[DD-RSH-CAM] rutile GeO2 (P42/mnm), Si on Ge's site: luminescence band width at room temperature for capture of an electron by the defect with charge +1 = 0.81 eV